DFT results

Q: What does PBEsol give for the neutral H self-interstitial in CsB₃H₈ [Cmcm, #63] (calculated in a cell of 72 atoms)?
A: The largest displacement magnitude among host-lattice atoms is 0.972 Å.

Q: What does HISS give for Zr₂PdAl [P4/mmm, #123]?
A: The N(E) within ~0.4 eV of EF is 0.610 states/eV per atom.

Q: What does PBEsol give for the SrRhPdP₂(100) surface [I-4m2, #119] (film 4.1 angstroms in thickness)?
A: The N(E) within ~0.2 eV of EF is 0.636 states/eV per atom.

Q: What does HISS give for a neutral Si vacancy (site 2 of 3) in La2Pt3GaSi4 [P-4m2] (30-atom cell)?
A: The N(E) within ~0.4 eV of EF is 0.290 states/eV per atom.

Task: estimate the HSE06 result for a Cl substitutional (site 2 of 2) in graphite (C) [P6₃/mmc, #194] (with 6.25% chlorine).
Answer: computed gap between the highest occupied and lowest unoccupied levels 0.000 eV

Task: estimate the HSE12s result for the ZrCoC(10-10) surface [P-62m, #189] (film 15.4 angstroms in thickness).
Answer: computed band gap 0.00 eV

Task: estimate the HSE06 result for the MgGa₅(110) surface [C2/m, #12] (film 7.3 angstroms in thickness).
Answer: work function φ 3.94 eV

Task: estimate the r2SCAN result for the Mg₃Y₃Pd₂Au(10-10) surface [P-62m, #189] (film 19.3 angstroms in thickness).
Answer: N(E) within ~0.2 eV of EF 0.782 states/eV per atom

Q: What does PET-OMAD-S (machine-learned potential) give for the ordered LaP₀.₈Sb₀.₂(100) surface [C2/m, #12] (film 12.4 angstroms in thickness)?
A: The γ_surf is 1.09 J/m^2.

Q: What does PBEsol+DMFT give for the neutral Ni vacancy in Ni₃Sb [Pm-3n, #223] (calculated in a cell of 32 atoms)?
A: The largest local d moment surviving at long times in the paramagnet is 0.137 μ_B and the largest instantaneous d-shell moment m_inst is 0.986 μ_B.

Task: estimate the mTASK result for a substitutional Ba impurity at the La site in Ca₃LaPd₄ [P4/mmm, #123] (1 out of 4) (remark: doubtful).
Answer: N(E) within ~0.4 eV of EF 0.255 states/eV per atom

Task: estimate the HSE06 result for a substitutional Co impurity at the Mn site in Heusler MnRu₂Sb (1 out of 8).
Answer: N(E) within ~0.4 eV of EF 0.367 states/eV per atom, spin polarization P close to the Fermi level 61.73 %, cell spin magnetic moment 31.6 μ_B and maximum local spin moment 4.148 μ_B

Q: What does rVV10 give for a neutral I-on-Ru antisite defect in RuI₃ [P-31m, #162] (supercell size: 24 atoms, chemical potential limit: I-rich) (remark: doubtful: the reference from which the result counts may be unsound)?
A: The ΔEf is -0.57 eV.

Q: What does r2SCAN give for YbCo₂Si₂ [Fmmm, #69] (remark: 4f levels left out)?
A: The computed band gap is 0.00 eV.

Q: What does r2SCAN give for Ca6HfSe6S2 [I4/mmm]?
A: The shear sound speed (polycrystalline) is 2.862 km/s and the elastic-constant Debye temperature TD is 316.2 K.

Task: estimate the SOGGA result for a substitutional Zn impurity at the Al site in TaFe₂Al [P4/mmm, #123] (1 out of 8) (remark: doubtful: it includes the strain energy of another functional's geometry).
Answer: substitution energy 1.25 eV